Computed values

[vdW-DF2] tetragonal ZrTiGe (I4/mmm) (remark: doubtful: it includes the strain energy of another functional's geometry): formation energy per atom = -0.5 eV/atom
[DFT-HSE06] orthorhombic MgLaAgSiGe (C222_1): formation energy per atom = -0.5 eV/atom
[DFT-r2SCAN] rhombohedral Ga4Al3N7 (R3m): compression modulus = 259 GPa
[SevenNet-l3i5 (machine-learned potential)] orthorhombic V5Ni (Cmmm): compression modulus = 189 GPa